First-principles data

transition-state theory on r2SCAN+rVV10 run on NH2/NH3-terminated AlN(0001), with NH2 on 3/4 and NH3 on 1/4 of the topmost Al atoms, acetylacetone (enol) adsorbed, 1.00 nm² surface unit cell, gas-phase pressure of 10 Pa (remark: not checked against measurements; the polar slab has an unscreened field) finished: log10 of the equilibrium fractional coverage by the intact molecule at 250 °C, ignoring reactions = -7.5
transition-state theory on rev-vdW-DF2//r2SCAN+rVV10 run on amorphous SiO2 with 4.1 F per nm², MoCl5 adsorbed, 1.45 nm² cell, gas at 10 Pa (remark: not checked against measurements; one patch of a glass that a learned potential made; the slab has a lower form) finished: log10 of the equilibrium fractional coverage by the intact molecule at 250 °C, ignoring reactions = -9.1